DFT results

Within SCAN, TiNbO4 (Pc) is found to have a density of 5.51 g/cm³ and a states at Fermi level of 0.28 per eV per atom.